DFT results

## orthorhombic Cs<sub>4</sub>K<sub>3</sub>PdP<sub>2</sub> (Cmcm)
r²SCAN results
average volume per atom: 66.9 Å3/atom

## Y2FeRuO7 (Imma)
r²SCAN+U results
magnetic moment: 0.18 μB/atom

## monoclinic SrLu<sub>2</sub>HfO<sub>6</sub> (P2<sub>1</sub>)
r²SCAN results
computed electronic band gap: 4.34 eV

## tetragonal NaUN<sub>2</sub> (I4<sub>1</sub>/amd)
PBE results
largest atomic magnetic moment: 0.75 μ_B
saturation magnetization: 0.00 T
min(E<sub>non</sub>-FM) − E<sub>FM</sub>: -23 meV per magnetic atom

## orthorhombic barium zinc oxysulfide (Cmcm)
r²SCAN results
E<sub>form</sub>: -2.05 eV atom⁻¹

## rhombohedral Li<sub>3</sub>Mn<sub>4</sub>O<sub>8</sub> (R-3m)
r²SCAN+U results
magnetic moment: 0.60 μB/atom

## ZnNi<sub>2</sub>O<sub>4</sub> spinel
r²SCAN results
largest atomic magnetic moment: 0.96 μ_B
saturation magnetization: 0.34 T
spin polarization ratio at the Fermi energy (absolute value): 100 %
min(E<sub>non</sub>-FM) − E<sub>FM</sub>: 6 meV per magnetic atom

## Mg(N3)2 (P2/m)
a fit to the RPA's screening (on r²SCAN's bands) results
screening parameter μ: 1.26 Å⁻¹

## cubic HfHg<sub>3</sub> (Pm-3m)
r²SCAN results
average volume per atom: 21.1 Å3/atom

## BaAs3 (C2/m)
PBE results
average volume per atom: 28.3 Å3/atom

## tetragonal LiRu<sub>4</sub>B<sub>4</sub> (P4<sub>2</sub>/n), no spin
r²SCAN results
E<sub>form</sub>: -0.25 eV atom⁻¹

## trigonal Na<sub>2</sub>Ga<sub>4</sub>O<sub>7</sub> (P-3)
r²SCAN results
D<sub>calc</sub>: 4.84 g cm⁻³
decomposition energy ΔE<sub>d</sub> (compound minus competing phases): 50 meV per atom
atomisation energy per atom: 4.59 eV atom⁻¹